Calculated properties

[ωB97M-V/SMD//B3LYP-D4 with no outer waters] aqueous conversion of [SnCl(OH)(H2O)2] (seesaw, singlet) to [SnCl(OH)] (bent, singlet), equation balanced using liquid H2O (remark: not checked against measurements): standard Gibbs free energy change at 25 °C = 11.1 kJ mol⁻¹
[rev-vdW-DF2] reaction Co(Cp)* → Co(cyclo[CCHCHCHCH])* + H* on Al/Co-terminated CoAl(110): C-H separation at the saddle point for the dissociating bond = 1.55 angstrom, TS imaginary mode frequency with a frozen slab (absolute value) = 948 cm^-1, net Bader charge of the adsorbate at the transition state = -0.72 e, E_ZPE(TS) − E_ZPE(IS) = -0.18 eV